Compound; Case; Method; Remark; Excess energy per surface area (mean of both faces, relative to the crystal and free H2O at 0 K) [J/m²]; Energy relative to the bulk monoclinic (P21/c) phase and free H2O at 0 K [meV per cation]
substrate-free HfO₂ film 5 cation layers thick, cut parallel to the (111) plane of the cubic Fm-3m crystal; 44 Å² surface cell, 4 H₂O added to each of the top and bottom faces; one-shot HSE06 on r2SCAN+rVV10 orbitals and geometries; "not checked against measurements; the film left that phase as it relaxed, and what it became depends on the search"; -0.496; 102.0